Task: estimate the GGA-PBEsol result for in-plane diffusion of the C interstitial within the (110) twin boundary in MnP-type NiSi (remark: not checked against measurements).
Answer: segregation energy referenced to the identical defect in bulk NiSi (negative values favor segregation) -0.73 eV